First-principles data

r²SCAN predicts that Cu2Ca4SO5 (C2/m) has a theoretical density of 3.674 g cm⁻³, an average distance from each atom to its closest neighbor of 2.077 Å, a cell parameter a of 6.379 Å, a cell length b of 11.76 Å, a c-axis lattice parameter of 4.863 Å and a β angle of the conventional unit cell of 98.12 °.
GGA-PBEsol gives Ca4LiB3N6 (Im-3m) a cell parameter a of 7.045 Å. As measured, it has a = 7.105 Å (cubic).
SevenNet-0 (machine-learned potential) gives ZnMgSiO4 (Imma) a formation energy from the elements of -2.28 eV/atom.
GGA-PBEsol gives Ti2Ni-type RhHf2 an electronic density of states near the Fermi level (within about 0.4 eV) of 0.931 states/eV per atom.
r²SCAN+D3(BJ)-ATM+SOC predicts that the (11-20) surface of V4GeSiN2 (P-6m2) (5.9 Å film) has an electronic density of states near the Fermi level (within about 0.2 eV) of 0.887 states/eV per atom.
MACE-MPA-0 (machine-learned potential) predicts that BaOsCoO6 (P312) has an elastic tensor component C44 of 29.29 GPa, a ν (Hill average) of 0.326, a longitudinal wave velocity of the polycrystalline aggregate of 4.685 km/s, a speed of sound (shear waves, polycrystal) of 2.381 km/s and a θD^el of 324.0 K.
HSE predicts that a neutral Pt vacancy in ZnPd3Pt3 (P63/m) (28-atom supercell, referenced to the pure elements) (remark: doubtful: it includes the strain energy of another functional's geometry) has a formation energy E_f of 0.97 eV.
HSE gives GaB2NAs2 (P3m1) a computed largest energy gap near the Fermi level of 0.864 eV and a computed energy separation between the highest filled and lowest empty states of 0.864 eV.
r²SCAN+SOC predicts that the (010) surface plane of IrTe5 (C2/m) (d_slab = 6.1 Å) has a computed VBM–CBM gap of 0.00 eV.
r²SCAN+rVV10 gives α-WNbLiO6 (remark: doubtful: it includes the strain energy of another functional's geometry) a formation energy from the elements of -2.66 eV/atom.
WC gives a (101) film of Zr6C2N (t_film ≈ 10 Å, surface ∥ parent {301}_tet, Ge replacing the outermost C) an electronic density of states near the Fermi level (within about 0.2 eV) of 0.914 states/eV per atom.
OFR2 gives S incorporated on the N sublattice (next to 1 Ta and 5 Zr) in TaZr5N6 (Pm) (substitution level 1/12) (remark: doubtful: it includes the strain energy of another functional's geometry) a ΔE_sub of 2.61 eV.